crystal & space group & system & functional & remark & P 2p core-electron binding energy shift (ΔCEBE) relative to the pristine lattice [eV] & initial-state contribution to the P 2p core-level shift relative to the perfect crystal [eV] & final-state contribution to the P 2p core-level shift relative to the perfect crystal [eV] \\
\hline
zinc-blende InP & F-43m & P on In's site next to Si on In's site, charge +1, atom: P with 3 P at 2.24 to 2.27 Å, part of the defect & r2SCAN ΔSCF & such values missed their lab check, which had only other elements; one k-point can split like atoms by about 0.3 eV & 1.91 & 1.66 & 0.25 \\